First-principles data

Stillinger-Weber (force field) gives Cd2HgZnS4 (P-4m2) a volume of 24 Å³/atom.
WC gives CsMgTlF4 (I4mm) a volume of 18 Å³/atom.